Computed values

compound  symmetry  system  method  ionization potential (IP) [eV]
Pb2MgWO6 (lead magnesium tungstate)  Fm-3m, cubic  (100) slab, top layer half a layer of Pb2O2, then MgWO4, from the bulk band edges  r2SCAN  5.86
BiAsO4 (bismuth arsenate)  I41/a, tetragonal  (101) slab, top layer Bi, then O, from the bulk band edges  HSE06  7.09